Computed values

Calculations on TaNbMnRu3 [I4/mmm] with AM05 yield a calculated electronic band gap of 0.00 eV.
With RS-DDH, we obtain for Rb2As3 [Fmmm] a calculated largest Eg near the Fermi energy of 1.325 eV and a calculated HOMO-LUMO gap of 1.325 eV.
Calculations on the (100) Mo2Rh2Pt5 surface [C2/m] (8.2 Å film) with HSE12s yield an E_vac − EF of 4.94 eV.
In experiments on undoped Gd2O3 (Ia-3), the band gap is 5.3 eV (approximate). Calculations on F substituting for O (6-fold site) in hexagonal Gd2O3 [P-3m1] (1 in 18) with PBEsol yield a calculated largest Eg near the Fermi energy of 3.022 eV and a calculated HOMO-LUMO gap of 0.000 eV.
With HSE06, we obtain for Mn substituting for Ti (next to 1 Rh and 12 Ti) in Ti5Rh [P4/mmm] (1 in 20) a substitution energy of 1.41 eV.
Calculations on the (110) Ni3AgAl4 surface [P4/mmm] (6.1 Å film) with PBEsol (remark: doubtful) yield an average DOS within approximately ±0.2 eV of the Fermi level of 0.440 states/eV per atom.
Calculations on Hf2TaSe3Te3 [P3m1] with LDA yield an average DOS within approximately ±0.4 eV of the Fermi level of 0.383 states/eV per atom.
With r2SCAN, we obtain for Ce2InGe2 [P4/mbm] an average DOS within approximately ±0.4 eV of the Fermi level of 0.935 states/eV per atom, a spin polarisation near the Fermi level of 47.78 % and a largest single-site spin moment (m_max) of 0.880 μ_B.
With r²SCAN+D3(BJ)-ATM, we obtain for a Cl-on-S substitution (site 2 of 6) in ScAs3S6 [P21/m] (1 in 24) (remark: doubtful: it includes the strain energy of another functional's geometry) a substitution energy of 0.18 eV.
With LDA+U, we obtain for a 2D sheet of MnS2O6F2 (manganese(II) fluorosulfate) [P-3] (3 layers) an electron affinity (EA) of 2.64 eV.
With PBEsol, we obtain for a neutral Pt antisite on the W site (next to 8 Pt and 4 W) in WPt [Amm2] (36-atom cell, Pt-rich) a formation enthalpy of 0.18 eV.
Calculations on ordered Zn0.125Hg0.875Se0.25Te0.5S0.25 [P1] with r2SCAN (remark: doubtful: it includes the strain energy of another functional's geometry) yield a ΔE_mix vs. Cm Zn4SeTe2S and Cm Hg4SeTe2S of 1.806 meV atom⁻¹.
Calculations on CsCl-type plutonium selenide with PBEsol yield an a-axis lattice constant of 3.515 angstrom.
Calculations on the (101) surface of Fe5Al4Si [P4/mmm] (5.5 Å film) with LDA+SOC (remark: doubtful: it includes the strain energy of another functional's geometry) yield a γ_surf of 2.91 J m⁻².
Calculations on the (110) LiTl surface [Pm-3m] (7.2 Å film) with mBEEF yield an average DOS within approximately ±0.2 eV of the Fermi level of 0.434 states/eV per atom.
With PBEsol, we obtain for Fe3Pt2Ni [P4/mmm] (remark: without LO-TO splitting) a highest optical phonon frequency at Γ of 280 cm-1.
With EAM (force field), we obtain for the (010) Co4PdNi surface [Amm2] (7.6 Å film) a γ_surf of 2.05 J m⁻².
Calculations on PbSn3Se4 [Pm] with GLLB-SC yield a hole effective mass (harmonic mean over directions) of 0.158 m_0.
With WC, we obtain for PdIn2 [I4/mcm] a calculated electronic band gap of 0.00 eV.
Calculations on the (110) MnCoPtAl surface [F-43m] (4.2 Å film) with GAM yield a magnetic moment per atom of 1.40 μB/atom.
Calculations on a 2D sheet of ordered SnS1.5Se0.5 [Cm] (1 layer) with HSE06@PBE yield a calculated electronic band gap of 1.86 eV.
Calculations on a Ni-on-Fe substitution in Y2Mn3FeSi4 [P-4m2] (1 in 4) with PET-OMat-S (machine-learned potential) yield a substitution energy of -0.31 eV.
Calculations on Hf4IrAs [P4/mcc] with PET-OMat-S (machine-learned potential) yield an elastic stiffness c44 of 59.12 GPa, a νH of 0.311, a longitudinal wave velocity of the polycrystalline aggregate of 3.892 km/s, a transverse sound velocity vt of the polycrystalline aggregate of 2.039 km/s and a Debye temperature derived from elastic moduli of 251.3 K.
Calculations on cubic double perovskite strontium chromium rhenium oxide with r2SCAN (remark: doubtful: it includes the strain energy of another functional's geometry) yield an E_form of -2.59 eV/atom.
With WC, we obtain for Pt substituting for Ru in Mg3Ru2Ga3 [P-62m] (1 in 6) an average DOS within approximately ±0.4 eV of the Fermi level of 0.463 states/eV per atom.
With PBEsol, we obtain for a slab cut parallel to the (10-11) plane of Cr8Ru5 (about 8 Å thick, with Ta for the outermost Cr) an average DOS within approximately ±0.2 eV of the Fermi level of 1.228 states/eV per atom.
Calculations on the (110) Ti5NiGa4 surface [P4/mmm] (3.9 Å film) with r²SCAN+rVV10 yield a spin polarisation near the Fermi level of 6.88 % and a largest single-site spin moment (m_max) of 0.930 μ_B.
Calculations on the (010) MgHg2Se3 surface [Imm2] (12.9 Å film) with HSE06 yield a VBM depth below vacuum of 6.27 eV.
With r²SCAN+SOC, we obtain for the (101) Pd5Cu4 surface [I4/mmm] (6.7 Å film) an E_vac − EF of 4.89 eV.
With MACE-MPA-0 (machine-learned potential), we obtain for V substituting for Zn (site 2 of 2) in Cd2ZnTe3 [P1] (1 in 4) a substitution energy of 1.50 eV.
Calculations on a Pt-on-Ga substitution in Ti2GaC MAX phase [P63/mmc] (1 in 8) with PBEsol yield an average DOS within approximately ±0.4 eV of the Fermi level of 0.484 states/eV per atom.
Calculations on ordered Al0.25Ga0.75PS3Se [P1] with r2SCAN yield a mean separation ⟨d⟩ between gallium and its 4 closest neighbors of 2.331 angstrom.